Calculated properties

| Formula | Symmetry | Method | Reflectivity at 450 nm [%] | Reflectivity at 550 nm [%] | Reflectivity at 633 nm [%] | Reflectivity at 650 nm [%] |
|---|---|---|---|---|---|---|
| Y6SbSe5 | C2/m | r²SCAN+rVV10 | 17 | 15 | 52 | 58 |
| SrMg2 | Fd-3m | DFT (r2SCAN) | 48 | 77 | 81 | 81 |